We ran PBEsol on Ni2Co (Cmcm) (remark: without LO-TO splitting) and found that its highest Γ-point phonon frequency is 287 cm^-1.
When Lu2Pt2O7 (Fd-3m) (-1.2% biaxial strain in the (111) plane) is calculated with PBEsol, the electron effective mass m* is 1.13 m_e.